Simulation summary

Task: estimate the RPBE on r2SCAN geometries result for Co solute in TiSi2 in Cmcm (rich limits set by the pure elements or spontaneous vacancies, ignoring other compounds) (remark: the same calculation in r2SCAN missed its lab check).
Answer: equilibrium E_a for Si-vacancy-assisted diffusion from the ground-state site, Ti-rich 1.31 eV and activation energy for Si-vacancy-mediated diffusion at equilibrium under Si-rich conditions, referenced to the most stable site 2.13 eV